Relaxed structures from a DFT study of these cases:
- C on Si's site with added H near the interface of SiO2 on the polar faces of 4H-SiC
- C on Si's site near the interface of SiO2 on the polar faces of 4H-SiC

They can include metastable forms and reference structures, such as a clean host or a free molecule. Learned potentials proposed many of the starting structures, and made any amorphous part.

A periodic cell (C92H9O63Si119, charge -1), relaxed in r2SCAN:
283
Lattice="11.0972 0 0 -0.4268 11.089 0 -0.8096 0.6209 25.9901" pbc="T T T"
C 4.021 4.634 0.511
C 3.136 7.602 0.634
C 4.907 1.616 0.658
C 0.906 5.282 0.669
C 6.125 6.859 0.719
C 8.246 9.032 0.714
C 10.82 0.113 0.769
C 7.911 1.038 0.761
C 1.855 2.376 0.759
C 9.957 3.05 0.78
C 9.136 6.064 0.806
C 0.153 8.287 0.804
C 2.291 10.549 0.762
C 6.965 3.912 0.856
C 5.268 9.766 0.851
Si 2.665 5.825 1.114
Si 3.6 2.893 1.24
Si 1.873 8.804 1.349
Si 6.998 10.31 1.311
Si 1.435 0.655 1.382
Si 6.556 2.183 1.383
Si 0.557 3.568 1.369
Si 8.689 4.327 1.421
Si 5.667 5.167 1.386
Si -0.268 6.575 1.417
Si 7.826 7.324 1.365
Si 4.838 8.022 1.42
Si 9.956 9.499 1.387
Si 4.011 11.018 1.38
Si 9.593 1.364 1.501
C 2.552 5.777 3.012
C 3.602 2.889 3.165
C 0.572 3.585 3.248
C 7.893 7.341 3.227
C 1.893 8.79 3.234
C 7.02 10.314 3.217
C 1.458 0.662 3.262
C 9.575 1.389 3.336
C 6.555 2.188 3.263
C 8.707 4.374 3.285
C 5.658 5.258 3.296
H 3.561 6.065 3.333
C -0.265 6.569 3.273
C 4.899 7.923 3.316
C 9.993 9.529 3.266
C 4.029 10.992 3.258
Si 2.292 4.097 3.783
Si 1.452 7.057 3.813
Si 6.161 0.434 3.871
Si 3.183 1.16 3.857
Si 0.186 1.886 3.913
Si 8.278 2.654 3.895
Si 5.27 3.463 3.863
Si 10.416 4.841 3.882
Si 7.381 5.666 3.892
Si 9.57 7.81 3.881
Si 6.579 8.512 3.874
Si 3.617 9.225 3.882
Si 0.616 10.02 3.878
Si 8.709 10.752 3.902
C 5.156 6.55 4.108
C 4.605 6.389 5.584
C 2.358 4.128 5.699
C 1.51 7.076 5.714
C 6.178 0.426 5.766
C 3.194 1.175 5.762
C 0.211 1.904 5.792
C 8.305 2.639 5.78
C 5.321 3.401 5.762
C 10.462 4.853 5.768
C 7.487 5.603 5.773
C 9.604 7.814 5.771
C 6.629 8.592 5.764
C 3.625 9.297 5.774
C 0.635 10.033 5.776
C 8.741 10.768 5.787
Si 2.834 5.864 6.266
Si 1.492 0.673 6.398
Si 9.591 1.406 6.386
Si 6.592 2.15 6.377
Si 3.624 2.904 6.374
Si 0.662 3.64 6.365
Si 8.752 4.368 6.376
Si 5.776 5.135 6.363
Si -0.193 6.581 6.357
Si 7.886 7.337 6.373
Si 4.935 8.076 6.372
Si 1.924 8.795 6.377
Si 10.024 9.537 6.396
Si 7.035 10.294 6.402
Si 4.047 11.025 6.387
C 2.806 5.857 8.224
C -0.188 6.591 8.242
C 1.495 0.678 8.294
C 9.596 1.403 8.265
C 6.598 2.138 8.268
C 3.629 2.896 8.283
C 0.668 3.637 8.252
C 8.756 4.365 8.261
C 5.75 5.125 8.252
C 7.888 7.344 8.255
C 4.911 8.073 8.274
C 1.924 8.801 8.277
C 10.029 9.545 8.288
C 7.035 10.295 8.301
C 4.05 11.028 8.291
Si 7.014 3.869 8.841
Si 9.188 6.122 8.83
Si 7.892 0.931 8.921
Si 4.898 1.662 8.935
Si 1.929 2.41 8.919
Si 10.063 3.119 8.852
Si 4.056 4.622 8.901
Si 1.092 5.361 8.879
Si 6.188 6.842 8.893
Si 3.213 7.571 8.899
Si 0.217 8.309 8.898
Si 8.316 9.058 8.91
Si 5.328 9.795 8.924
Si 2.348 10.528 8.912
Si -0.647 11.276 8.909
C 10.073 3.105 10.719
C 7.004 3.858 10.697
C 9.184 6.128 10.684
C 7.897 0.934 10.837
C 1.926 2.417 10.832
C 4.056 4.62 10.821
C 1.078 5.354 10.808
C 6.187 6.839 10.796
C 3.211 7.574 10.819
C 0.212 8.305 10.795
C 8.314 9.056 10.81
C 5.328 9.794 10.835
C 2.344 10.532 10.807
C -0.65 11.283 10.807
C 4.897 1.66 10.873
Si 8.753 4.364 11.109
Si 1.49 0.684 11.413
Si 5.789 5.102 11.394
Si -0.234 6.569 11.396
Si 7.903 7.308 11.396
Si 1.916 8.806 11.419
Si 10.032 9.552 11.403
Si 7.038 10.29 11.448
Si 9.607 1.436 11.458
Si 6.623 2.174 11.457
Si 3.619 2.912 11.498
Si 0.626 3.633 11.453
Si 2.785 5.853 11.452
Si 4.919 8.068 11.466
Si 4.038 11.007 11.482
C 8.756 4.346 12.836
C 1.493 0.685 13.275
C 5.831 5.088 13.281
C -0.266 6.541 13.305
C 7.919 7.279 13.297
C 1.896 8.804 13.299
C 10.034 9.566 13.278
C 7.037 10.288 13.342
C 9.601 1.46 13.444
C 6.635 2.184 13.396
C 0.583 3.635 13.416
C 2.8 5.866 13.366
C 4.935 8.062 13.417
C 4.034 10.988 13.409
C 3.599 2.929 13.47
Si 7.653 5.446 13.81
Si 8.372 2.887 13.894
Si 10.213 4.801 13.86
Si 4.569 6.306 13.932
Si 1.439 7.08 13.902
Si 9.615 7.822 13.858
Si 0.636 10.052 13.894
Si 8.746 10.785 13.943
Si 6.183 0.435 13.973
Si 3.179 1.155 13.971
Si 0.242 1.883 14.001
Si 5.363 3.42 13.972
Si 2.263 4.203 14.048
Si 6.678 8.534 13.973
Si 3.571 9.223 14.04
C 8.737 4.415 15.162
H 1.279 7.155 15.349
O 9.556 7.953 15.492
O 0.688 10.219 15.544
O 6.061 0.438 15.592
O 2.972 1.036 15.607
O 5.52 3.628 15.609
O 4.798 6.168 15.567
O 7.003 8.57 15.611
O 8.751 10.526 15.579
O 0.443 1.668 15.668
O 2.007 4.484 15.67
O 3.337 8.949 15.662
Si 8.502 9.013 16.142
Si 1.545 0.553 16.232
H 8.718 4.456 16.248
Si 5.193 4.917 16.532
H 10.394 1.742 17.103
Si 2.406 5.133 17.108
O 2.447 6.75 17.109
Si 3.083 8.248 17.118
Si 6.218 0.749 17.153
O 7.442 1.788 17.325
O 3.888 4.571 17.424
O 6.281 5.284 17.666
O 8.765 8.958 17.712
O 4.88 1.452 17.757
O 4.545 8.177 17.793
O 1.229 11.506 17.836
O 6.081 10.407 17.872
O 10.007 1.518 17.962
O 2.091 9.105 18.073
O 1.505 4.582 18.336
Si 8.599 2.147 18.396
O 8.722 3.768 18.528
Si 5.581 9.066 18.641
O 8.951 6.475 18.702
Si 8.395 7.984 18.943
Si 1.477 10.325 18.949
O 6.783 8.065 19.047
Si 4.555 2.213 19.157
O 2.994 2.607 19.293
Si 5.885 5.036 19.26
O 5.495 3.479 19.418
Si 8.703 5.073 19.493
Si 1.879 3.707 19.666
H 4.832 5.929 19.734
O 0.063 10.016 19.659
O 8.146 1.442 19.782
O 4.851 9.552 19.983
O 7.229 5.231 20.144
O 0.523 2.994 20.195
O 2.505 10.666 20.174
O 4.967 1.159 20.302
O 9.051 8.579 20.279
O 9.801 4.862 20.651
Si 4.057 10.76 20.683
Si 10.089 9.687 20.829
O 2.42 4.657 20.891
Si 8.653 1.156 21.288
Si -0.521 3.591 21.301
O 9.241 10.977 21.31
O 9.516 2.464 21.722
O 1.016 6.685 21.773
O -0.24 9.019 22.086
O 7.334 0.922 22.216
Si 1.637 5.243 22.198
O 4.516 10.653 22.23
O 0.403 4.198 22.505
Si 0.156 7.622 22.78
Si 5.603 11.525 23.084
O 9.904 6.795 23.187
O 2.519 5.506 23.522
O 5.183 1.581 23.805
O 8.746 4.447 24.076
O 1.101 7.893 24.07
O 4.085 3.697 24.243
O 9.686 2.027 24.322
O 5.059 5.991 24.322
O 3.897 8.171 24.274
O 6.628 8.264 24.295
O 2.333 10.098 24.33
O 8.675 10.376 24.341
O 6.129 10.673 24.333
O -0.035 11.266 24.337
O 2.606 1.57 24.371
Si 9.504 5.864 24.45
Si 3.663 5.174 24.636
Si 4.056 2.198 24.766
Si 5.282 7.513 24.849
Si 2.407 8.548 24.787
Si 7.28 9.679 24.862
Si 1.469 11.314 24.914
Si 9.594 11.632 24.901
Si 8.722 3.124 25.052
O -0.182 5.623 25.242
O 7.364 2.158 25.343
O 8.476 6.75 25.341
H 0.973 3.004 25.653
H -0.672 8.873 25.698
H 4.425 10.34 25.747
H 6.155 4.566 25.75

A periodic cell (C92H9O63Si119, charge +1), relaxed in HSE06:
283
Lattice="11.0972 0 0 -0.4268 11.089 0 -0.8096 0.6209 25.9901" pbc="T T T"
C 4.025 4.637 0.534
C 4.91 1.611 0.675
C 0.892 5.278 0.657
C 6.137 6.866 0.722
C 3.138 7.601 0.656
C 8.248 9.039 0.726
C 10.822 0.12 0.785
C 7.911 1.051 0.766
C 1.857 2.379 0.773
C 9.95 3.051 0.798
C 9.139 6.067 0.807
C 0.158 8.29 0.818
C 2.293 10.553 0.777
C 6.952 3.921 0.887
C 5.267 9.758 0.877
Si 2.644 5.819 1.098
Si 3.605 2.889 1.244
Si 7 10.32 1.297
Si 1.436 0.659 1.393
Si 6.549 2.183 1.398
Si 0.554 3.568 1.373
Si 8.69 4.327 1.411
Si 5.663 5.192 1.371
Si -0.267 6.578 1.42
Si 7.834 7.332 1.36
Si 4.847 8.007 1.405
Si 1.875 8.812 1.356
Si 9.962 9.506 1.39
Si 4.006 11.019 1.391
Si 9.594 1.364 1.509
C 2.498 5.759 2.999
C 3.612 2.901 3.171
H 3.515 6.037 3.245
C 7.88 7.34 3.248
C 1.909 8.787 3.241
C 7.009 10.32 3.215
C 1.462 0.668 3.272
C 9.568 1.386 3.344
C 6.55 2.196 3.28
C 0.558 3.58 3.254
C 8.696 4.365 3.282
C 5.613 5.322 3.346
C -0.273 6.57 3.279
C 9.998 9.53 3.271
C 4.032 10.986 3.272
C 4.891 7.852 3.36
Si 2.275 4.083 3.792
Si 1.438 7.063 3.822
Si 6.149 0.444 3.893
Si 3.183 1.161 3.873
Si 0.182 1.88 3.926
Si 8.274 2.639 3.913
Si 5.266 3.448 3.906
Si 10.421 4.843 3.896
Si 7.474 5.64 3.906
Si 9.582 7.818 3.895
Si 6.638 8.583 3.886
Si 3.606 9.244 3.922
Si 0.623 10.027 3.89
Si 8.72 10.753 3.918
C 4.945 6.498 4.055
C 4.612 6.396 5.524
C 2.366 4.134 5.7
C 1.521 7.078 5.715
C 6.178 0.424 5.774
C 3.194 1.179 5.768
C 0.213 1.905 5.796
C 8.306 2.64 5.786
C 5.321 3.388 5.777
C 10.462 4.854 5.769
C 7.487 5.608 5.771
C 9.609 7.816 5.774
C 6.632 8.592 5.76
C 3.618 9.312 5.789
C 0.637 10.034 5.779
C 8.742 10.767 5.791
Si 2.802 5.854 6.295
Si 1.492 0.674 6.412
Si 9.595 1.406 6.399
Si 6.6 2.141 6.399
Si 3.619 2.897 6.398
Si 0.659 3.637 6.378
Si 8.759 4.362 6.391
Si 5.781 5.104 6.36
Si -0.192 6.58 6.37
Si 7.899 7.343 6.392
Si 4.923 8.11 6.372
Si 1.916 8.802 6.398
Si 10.028 9.542 6.41
Si 7.041 10.303 6.42
Si 4.046 11.04 6.411
C 0.672 3.639 8.249
C 5.747 5.133 8.229
C 2.817 5.86 8.209
C -0.183 6.592 8.237
C 1.497 0.679 8.294
C 9.597 1.402 8.264
C 6.599 2.137 8.269
C 3.63 2.895 8.285
C 8.757 4.367 8.256
C 7.89 7.346 8.251
C 4.913 8.067 8.252
C 1.926 8.803 8.277
C 10.032 9.546 8.286
C 7.036 10.295 8.299
C 4.052 11.031 8.294
Si 7.015 3.869 8.838
Si 9.193 6.124 8.832
Si 7.896 0.932 8.932
Si 1.93 2.409 8.93
Si 10.067 3.116 8.856
Si 4.059 4.618 8.907
Si 1.091 5.359 8.884
Si 6.192 6.844 8.895
Si 3.214 7.576 8.905
Si 0.219 8.311 8.907
Si 8.32 9.061 8.918
Si 5.33 9.797 8.928
Si 2.349 10.531 8.922
Si -0.645 11.277 8.917
Si 4.9 1.662 8.951
C 10.077 3.103 10.709
C 7.003 3.861 10.681
C 9.189 6.13 10.671
C 7.899 0.935 10.831
C 1.929 2.418 10.827
C 4.06 4.62 10.809
C 1.085 5.354 10.795
C 6.188 6.84 10.781
C 3.216 7.574 10.806
C 0.215 8.304 10.788
C 8.317 9.056 10.801
C 5.329 9.791 10.824
C 2.347 10.532 10.802
C -0.648 11.284 10.801
C 4.899 1.66 10.869
Si 8.755 4.364 11.093
Si 1.492 0.684 11.412
Si 5.792 5.103 11.389
Si 2.789 5.853 11.45
Si -0.23 6.568 11.392
Si 7.906 7.308 11.391
Si 1.919 8.806 11.417
Si 10.035 9.552 11.4
Si 7.04 10.29 11.447
Si 9.609 1.436 11.463
Si 6.625 2.175 11.457
Si 3.621 2.912 11.502
Si 0.629 3.633 11.454
Si 4.922 8.068 11.466
Si 4.04 11.006 11.485
C 8.758 4.343 12.813
C 1.496 0.686 13.263
C 5.837 5.088 13.263
C 2.805 5.865 13.349
C -0.262 6.535 13.288
C 7.922 7.274 13.278
C 1.899 8.801 13.286
C 10.038 9.564 13.263
C 7.038 10.287 13.33
C 9.603 1.459 13.431
C 6.64 2.186 13.381
C 0.584 3.635 13.401
C 4.939 8.061 13.401
C 4.038 10.986 13.401
C 3.601 2.931 13.457
Si 10.214 4.798 13.841
Si 7.658 5.442 13.79
Si 9.618 7.819 13.842
Si 8.376 2.888 13.876
Si 4.575 6.304 13.921
Si 1.442 7.077 13.89
Si 0.639 10.053 13.882
Si 8.75 10.78 13.933
Si 6.186 0.437 13.97
Si 3.18 1.155 13.963
Si 0.245 1.88 13.994
Si 5.367 3.423 13.961
Si 2.264 4.205 14.041
Si 6.685 8.531 13.96
Si 3.574 9.22 14.036
C 8.741 4.415 15.129
H 1.282 7.146 15.337
O 4.81 6.164 15.546
O 9.562 7.944 15.469
O 0.691 10.221 15.523
O 6.069 0.454 15.582
O 2.968 1.036 15.59
O 5.529 3.636 15.587
O 7.015 8.561 15.586
O 3.34 8.938 15.648
O 8.756 10.511 15.559
O 0.445 1.664 15.65
O 2.002 4.493 15.652
Si 8.51 9.001 16.125
Si 1.545 0.549 16.219
H 8.725 4.456 16.214
Si 5.195 4.918 16.519
H 10.403 1.766 17.11
Si 2.407 5.137 17.094
O 2.449 6.751 17.082
Si 3.082 8.247 17.111
Si 6.223 0.749 17.15
O 7.453 1.774 17.328
O 3.886 4.57 17.395
O 6.276 5.279 17.655
O 8.77 8.937 17.69
O 4.89 1.454 17.757
O 4.537 8.188 17.796
O 1.23 11.493 17.819
O 6.074 10.402 17.854
O 10.016 1.536 17.963
O 2.081 9.097 18.055
O 1.519 4.592 18.33
Si 8.605 2.151 18.394
O 8.716 3.772 18.517
Si 5.585 9.068 18.636
O 8.954 6.471 18.709
Si 8.399 7.979 18.932
Si 1.482 10.317 18.935
O 6.789 8.07 19.036
Si 4.557 2.216 19.153
Si 5.879 5.037 19.249
O 2.998 2.613 19.288
O 5.489 3.483 19.415
Si 8.694 5.068 19.488
Si 1.888 3.714 19.656
H 4.826 5.932 19.72
O 0.078 10.018 19.666
O 8.164 1.453 19.788
O 4.878 9.56 19.987
O 7.221 5.231 20.134
O 0.533 3.007 20.188
O 2.52 10.652 20.154
O 4.96 1.165 20.303
O 9.06 8.582 20.262
O 9.781 4.842 20.656
Si 4.064 10.76 20.667
Si -1.003 9.682 20.817
O 2.425 4.66 20.892
Si 8.67 1.151 21.283
Si -0.516 3.584 21.29
O 9.241 10.963 21.316
O 9.546 2.442 21.739
O 1.034 6.685 21.801
O -0.243 9.011 22.087
O 7.352 0.92 22.224
Si 1.639 5.231 22.192
O 4.52 10.66 22.223
O 0.402 4.198 22.499
Si 0.159 7.624 22.78
Si 5.612 11.524 23.065
O 9.911 6.799 23.209
O 2.516 5.477 23.538
O 5.195 1.568 23.821
O 8.718 4.458 24.113
O 1.098 7.897 24.091
O 4.125 3.698 24.287
O 5.062 5.996 24.345
O 3.897 8.177 24.3
O 6.638 8.266 24.315
O 6.132 10.677 24.336
O 2.613 1.581 24.397
O 9.669 2.032 24.35
O 2.337 10.106 24.359
O 8.686 10.377 24.373
O -0.031 11.286 24.361
Si 9.497 5.868 24.453
Si 3.67 5.171 24.63
Si 4.072 2.19 24.768
Si 5.287 7.521 24.84
Si 2.402 8.554 24.787
Si 7.282 9.689 24.858
Si 1.471 11.326 24.922
Si 9.595 11.641 24.91
Si 8.708 3.127 25.064
O -0.202 5.607 25.264
O 7.349 2.173 25.382
O 8.488 6.761 25.366
H 0.98 3.004 25.667
H -0.662 8.879 25.713
H 6.122 4.576 25.782
H 4.415 10.32 25.773

A periodic cell (C92H9O63Si119, net moment 1 μB), relaxed in HSE06:
283
Lattice="11.0972 0 0 -0.4268 11.089 0 -0.8096 0.6209 25.9901" pbc="T T T"
C 4.024 4.636 0.533
C 4.91 1.614 0.676
C 0.898 5.28 0.667
C 6.13 6.864 0.733
C 3.137 7.603 0.656
C 8.246 9.038 0.73
C 10.822 0.118 0.788
C 7.914 1.05 0.767
C 1.858 2.377 0.776
C 9.956 3.051 0.798
C 9.138 6.068 0.81
C 0.156 8.29 0.821
C 2.293 10.552 0.78
C 6.958 3.919 0.883
C 5.269 9.763 0.873
Si 2.652 5.821 1.116
Si 3.604 2.891 1.251
Si 7.001 10.321 1.309
Si 1.437 0.658 1.398
Si 6.553 2.184 1.4
Si 0.558 3.569 1.38
Si 8.692 4.327 1.42
Si 5.664 5.182 1.394
Si -0.267 6.577 1.427
Si 7.829 7.329 1.372
Si 4.842 8.016 1.427
Si 1.873 8.808 1.363
Si 9.96 9.504 1.397
Si 4.009 11.02 1.394
Si 9.595 1.365 1.514
C 2.514 5.765 3.008
C 3.61 2.896 3.175
C 1.902 8.788 3.245
C 7.019 10.327 3.219
C 1.461 0.665 3.275
C 9.573 1.388 3.348
C 6.553 2.195 3.279
C 0.566 3.58 3.258
C 8.711 4.365 3.286
C 5.652 5.295 3.337
H 3.525 6.054 3.311
C -0.273 6.571 3.283
C 7.88 7.34 3.25
C 9.995 9.53 3.275
C 4.032 10.989 3.272
C 4.909 7.896 3.352
Si 2.283 4.089 3.793
Si 1.441 7.06 3.823
Si 6.154 0.444 3.888
Si 3.185 1.162 3.871
Si 0.186 1.883 3.927
Si 8.277 2.644 3.91
Si 5.269 3.461 3.891
Si 10.424 4.841 3.895
Si 7.448 5.63 3.891
Si 9.574 7.815 3.895
Si 6.611 8.577 3.872
Si 3.614 9.233 3.908
Si 0.621 10.023 3.891
Si 8.718 10.755 3.916
C 4.976 6.505 4.072
C 4.591 6.388 5.573
C 2.36 4.13 5.702
C 1.513 7.076 5.717
C 6.178 0.426 5.773
C 3.195 1.177 5.769
C 0.212 1.904 5.798
C 8.305 2.641 5.786
C 5.321 3.397 5.773
C 10.461 4.853 5.771
C 7.486 5.607 5.769
C 9.607 7.816 5.776
C 6.63 8.591 5.759
C 3.622 9.303 5.786
C 0.637 10.034 5.781
C 8.741 10.767 5.793
Si 2.822 5.861 6.281
Si 1.493 0.674 6.407
Si 9.592 1.406 6.394
Si 6.594 2.147 6.39
Si 3.621 2.902 6.388
Si 0.661 3.638 6.373
Si 8.754 4.367 6.384
Si 5.776 5.126 6.362
Si -0.192 6.582 6.365
Si 7.893 7.341 6.38
Si 4.93 8.088 6.373
Si 1.92 8.797 6.389
Si 10.027 9.54 6.405
Si 7.037 10.297 6.412
Si 4.047 11.032 6.401
C 0.67 3.638 8.25
C 5.749 5.13 8.239
C 2.81 5.858 8.215
C -0.185 6.591 8.239
C 7.888 7.345 8.249
C 1.496 0.678 8.294
C 9.596 1.402 8.264
C 6.598 2.137 8.268
C 3.629 2.895 8.283
C 8.756 4.366 8.257
C 4.913 8.071 8.263
C 1.925 8.802 8.277
C 10.031 9.545 8.287
C 7.035 10.295 8.298
C 4.051 11.03 8.293
Si 7.013 3.869 8.836
Si 9.19 6.124 8.826
Si 7.894 0.932 8.925
Si 4.899 1.662 8.943
Si 1.93 2.41 8.924
Si 10.066 3.117 8.85
Si 4.057 4.621 8.902
Si 1.092 5.36 8.88
Si 6.19 6.843 8.893
Si 3.214 7.573 8.9
Si 0.219 8.309 8.9
Si 8.318 9.059 8.911
Si 5.329 9.795 8.924
Si 2.349 10.529 8.916
Si -0.646 11.276 8.912
C 10.076 3.103 10.708
C 7.003 3.859 10.683
C 9.187 6.129 10.671
C 7.898 0.934 10.83
C 1.928 2.417 10.826
C 4.059 4.619 10.811
C 1.083 5.353 10.797
C 6.188 6.84 10.785
C 3.215 7.574 10.808
C 0.214 8.304 10.787
C 8.316 9.056 10.801
C 5.328 9.792 10.826
C 2.346 10.531 10.802
C -0.649 11.283 10.8
C 4.898 1.659 10.868
Si 8.754 4.363 11.089
Si 1.491 0.684 11.406
Si 0.628 3.632 11.448
Si 5.791 5.102 11.385
Si 2.788 5.852 11.445
Si -0.231 6.568 11.387
Si 7.905 7.307 11.386
Si 1.918 8.805 11.412
Si 10.034 9.551 11.395
Si 7.039 10.29 11.442
Si 9.608 1.436 11.456
Si 6.624 2.175 11.451
Si 3.62 2.912 11.496
Si 4.921 8.068 11.461
Si 4.04 11.006 11.48
C 8.758 4.343 12.811
C 1.495 0.685 13.262
C 5.836 5.088 13.264
C 2.804 5.865 13.35
C -0.263 6.535 13.287
C 7.921 7.274 13.279
C 1.898 8.801 13.286
C 10.036 9.564 13.262
C 7.038 10.287 13.329
C 9.602 1.459 13.43
C 6.639 2.185 13.381
C 0.583 3.634 13.402
C 4.938 8.061 13.402
C 4.037 10.986 13.402
C 3.6 2.93 13.458
Si 10.213 4.798 13.837
Si 7.658 5.442 13.787
Si 9.617 7.818 13.838
Si 8.375 2.888 13.871
Si 4.574 6.303 13.917
Si 1.441 7.077 13.886
Si 0.638 10.052 13.878
Si 8.749 10.78 13.929
Si 6.186 0.437 13.966
Si 3.178 1.155 13.96
Si 0.244 1.88 13.99
Si 5.366 3.422 13.957
Si 2.264 4.204 14.037
Si 6.684 8.531 13.956
Si 3.573 9.22 14.031
C 8.74 4.414 15.128
H 1.282 7.147 15.333
O 4.806 6.165 15.546
O 9.561 7.944 15.468
O 0.689 10.219 15.522
O 6.071 0.453 15.581
O 2.966 1.035 15.59
O 5.527 3.635 15.587
O 7.013 8.561 15.585
O 3.338 8.941 15.648
O 8.756 10.512 15.558
O 0.442 1.662 15.65
O 2.003 4.491 15.653
Si 8.508 9.001 16.12
Si 1.542 0.548 16.215
H 8.724 4.454 16.213
Si 5.194 4.917 16.515
Si 6.22 0.751 17.147
H 10.397 1.76 17.1
Si 2.408 5.138 17.092
O 2.45 6.752 17.084
Si 3.081 8.248 17.108
O 7.45 1.776 17.33
O 3.887 4.572 17.397
O 6.275 5.279 17.653
O 8.768 8.937 17.687
O 4.887 1.459 17.751
O 4.534 8.191 17.796
O 1.228 11.492 17.817
O 6.07 10.406 17.857
O 10.014 1.538 17.957
O 2.079 9.096 18.056
O 1.518 4.595 18.329
Si 8.604 2.151 18.394
O 8.715 3.772 18.518
Si 5.582 9.071 18.636
O 8.951 6.471 18.709
Si 8.396 7.981 18.93
Si 1.48 10.317 18.935
O 6.786 8.073 19.034
Si 4.553 2.217 19.148
Si 5.877 5.037 19.246
O 2.995 2.615 19.285
O 5.486 3.483 19.412
Si 8.693 5.068 19.49
Si 1.887 3.719 19.657
H 4.825 5.932 19.717
O 0.076 10.018 19.666
O 8.166 1.452 19.787
O 4.875 9.56 19.988
O 7.218 5.23 20.132
O 0.53 3.011 20.184
O 2.519 10.654 20.151
O 4.959 1.165 20.294
O 9.057 8.584 20.258
O 9.779 4.843 20.656
Si 4.063 10.762 20.67
Si 10.094 9.681 20.821
O 2.425 4.662 20.889
Si 8.668 1.151 21.286
Si -0.515 3.586 21.292
O 9.24 10.963 21.313
O 9.547 2.443 21.734
O 1.03 6.681 21.797
O -0.245 9.004 22.083
O 7.347 0.924 22.218
Si 1.643 5.233 22.198
O 4.52 10.667 22.222
O 0.407 4.196 22.496
Si 0.161 7.62 22.787
Si 5.611 11.528 23.073
O 9.913 6.793 23.211
O 2.521 5.478 23.535
O 5.193 1.573 23.82
O 8.733 4.453 24.11
O 1.103 7.898 24.084
O 9.673 2.027 24.347
O 4.115 3.697 24.278
O 5.058 5.997 24.345
O 3.896 8.177 24.3
O 6.631 8.266 24.322
O 6.137 10.675 24.33
O 2.615 1.576 24.395
O 2.332 10.103 24.357
O 8.684 10.376 24.373
O -0.032 11.283 24.362
Si 9.501 5.866 24.464
Si 3.668 5.171 24.643
Si 4.07 2.193 24.776
Si 2.403 8.553 24.798
Si 5.281 7.519 24.858
Si 7.281 9.686 24.868
Si 1.471 11.324 24.929
Si 9.595 11.637 24.918
Si 8.716 3.125 25.071
O -0.195 5.617 25.268
O 7.357 2.169 25.38
O 8.484 6.755 25.365
H 0.979 3.002 25.671
H -0.666 8.878 25.716
H 6.134 4.576 25.778
H 4.421 10.328 25.77
